Computed values

When SrRh2Ga2 in Fddd, no. 70 (pair: Ga Rh) is calculated with PET-MAD, in a cluster expansion on structures that the potential relaxed and DFT didn't (remark: or higher), the order–disorder transition temperature from an MLIP-based cluster expansion is 4000 K and the T for full site disorder (MLIP-based CE) is 4000 K.
We ran PET-MAD, in a cluster expansion on structures that the potential relaxed and DFT didn't on Ag2MgSnSe4 in I-4, no. 82 (pair: Ag Mg) and found that its order–disorder transition temperature from an MLIP-based cluster expansion is 700 K, its T for full site disorder (MLIP-based CE) is 1480 K, its proportion of antisites at 1000 K predicted by a cluster expansion of machine learning interatomic potential energies is 57.1 % and its cluster-expansion ordering energy based on a machine-learned interatomic potential is 21 meV per atom.